Calculated properties

r²SCAN predicts that interstitial Ba in a-SiN:H with 20 at.% H (defect charge +1, energetically preferred site of each cell, arithmetic mean over cells) (remark: this method missed its lab check; the glass is a bond-switching model; charge or spin leaves the guest in some cells) has a nearest-neighbour distance from Ba of 2.62 Å.

r²SCAN predicts that a single Ba impurity in OSG (SiCOH) with a CH3/Si ratio of 1 (defect charge +1, energetically preferred site of each cell, arithmetic mean over cells) (remark: this method missed its lab check; the glass is a bond-switching model) has a nearest-neighbour distance from Ba of 2.81 Å.